DFT results

formula & system & theory & remark & electric quadrupole coupling constant C_Q of the O-17 nucleus [MHz] & electric field gradient asymmetry parameter \\
\hline
amorphous InGaZnO4 of low density (5.24 g/cm³) & O atom (bonded to 2 Ga and 1 Zn; to 2 Ga and 2 Zn without the defect; 2.44 Å from the defect) at an O vacancy holding two H (charge +2; as one H on metal and a hydroxyl; the missing O was bonded to 2 Ga and 1 Zn; nearest metals Ga at 1.7 Å, Ga at 1.9 Å, In at 4.0 Å, Ga at 4.0 Å and Zn at 4.2 Å) & DFT-r2SCAN & such values missed their lab check; a learned potential made the glass; the sign means little, as η is near 1 & -4.41 & 0.90 \\